We ran r2SCAN+D3(BJ) on a neutral gallium monovacancy (site 2 of 8) in triclinic Ga8Se3S5 (No. 1) (32-atom cell) (remark: doubtful: the moment doesn't fit the electron count, so bands are partly filled on this k-mesh) and found that its net magnetic moment of the simulation cell (spin only) is 0.778 μ_B and its max. atomic spin moment ms is 0.202 μ_B.
We ran PBEsol+U+D3(BJ) on a copper atom occupying a zinc lattice site in monoclinic ZnMg3O4 (No. 15) (1 in 4) and found that its net magnetic moment of the simulation cell (spin only) is 1 μ_B and its max. atomic spin moment ms is 0.715 μ_B.
When a neutral magnesium monovacancy in rhombohedral Y2MgSiO6 (No. 148) (40-atom cell) is calculated with r2SCAN+D3(BJ), the net magnetic moment of the simulation cell (spin only) is 2 μ_B and the max. atomic spin moment ms is 0.211 μ_B.
When neutral hydrogen in an interstitial position in trigonal MnKSbCl6 (No. 149) (27-atom cell) is calculated with HLE16, the net magnetic moment of the simulation cell (spin only) is 16 μ_B and the max. atomic spin moment ms is 4.728 μ_B.